## monoclinic Hf2Zr2S5Te3 [Pm], isolated sheet, 1 layer
HSE06+D3(BJ) results
E_vac − E_VBM: 5.14 eV

## trigonal rubidium lithium titanium chloride Rb2LiTiCl6 [P-3m1]
LC-ωPBE results
remark: doubtful
calculated largest energy gap near the Fermi level: 8.575 eV

## monoclinic francium yttrium lutetium sulfide Fr3YLu2S6 [C2/m]
GGA-PBEsol results
total (electronic + ionic) dielectric constant: 13.7

## luzonite (Cu3AsS4)
BEEF-vdW results
near-Fermi-level density of states (DOS, window half-width ≈ 0.4 eV): 0.229 states/eV per atom

## cubic cesium potassium rhodium fluoride Cs2KRhF6 [Fm-3m], sodium replacing potassium (Na_K), 1 in 4
PET-OMat-S (machine-learned potential) results
ΔE_sub: 0.37 eV

## tetragonal Sr2PtZn7 intermetallic [P-4m2], neutral missing zinc atom (v_Zn) (site 5 of 5), 30-atom cell
HSE06 hybrid DFT results
near-Fermi-level density of states (DOS, window half-width ≈ 0.4 eV): 0.377 states/eV per atom

## tetragonal yttrium gallium antimonide YGa2Sb [P4/mmm], neutral yttrium antisite on the antimony site (Y_Sb), 32-atom cell
r2SCAN+D3(BJ)+SOC results
near-Fermi-level density of states (DOS, window half-width ≈ 0.4 eV): 0.411 states/eV per atom

## tetragonal ordered Zr2.5Ti0.5Si2 [P4/m]
GGA-PBEsol results
near-Fermi-level density of states (DOS, window half-width ≈ 0.4 eV): 0.761 states/eV per atom
energy of mixing ΔE_mix (reference states: Ti3Si2 and Zr3Si2, both in space group P4/mbm): 3.888 meV per atom

## hexagonal NbNi3 intermetallic [P63/mmc], (0001) slab, 8.5 Å film
HSE06 hybrid DFT results
near-Fermi-level density of states (DOS, window half-width ≈ 0.2 eV): 0.508 states/eV per atom

## orthorhombic magnesium nickel oxide MgNiO2 [Pmmm], manganese replacing nickel (Mn_Ni), 1 in 8
SOGGA11 results
total magnetization of the cell: 3 Bohr magnetons
highest spin moment of any atom: 4.063 Bohr magnetons

## V4C3 [R-3m], (10-11) surface, 5.0 Å film
r2SCAN meta-GGA results
WF: 4.78 eV

## tetragonal Zr3Au intermetallic [P4/mmm], (110) slab, 6.8 Å film
r2SCAN+SOC results
γ_surf: 1.68 J/m2